r2SCAN predicts that Ag5AuF8 (I-4) has an rms vibrational amplitude of silver in the c direction at 298 K of 0.169 Å, a u_rms of Ag perpendicular to c at 298 K of 0.176 Å, an rms vibrational amplitude of gold in the c direction at 298 K of 0.116 Å, a u_rms of Au perpendicular to c at 298 K of 0.131 Å, an rms vibrational amplitude of fluorine in the c direction at 298 K of 0.181 Å and a u_rms of F perpendicular to c at 298 K of 0.161 Å. r2SCAN gives ZrAuZn₁₁ (C2/m) a main component Vzz of the EFG tensor at Au of 8.43 ×10²¹ V/m² and a η of the EFG at Au of 0.81. r²SCAN+rVV10 gives an orthorhombic inverse perovskite Sr₃SiO(100)/SiO₂(100) [I4̄2d] stack a separation work of 1.79 J/m^2 and an interface dipole Δ of -1.16 eV. r²SCAN+rVV10 gives SrSbAs (Cmm2) a luminous transmittance T_lum for a 10 nm thin film of 39 %.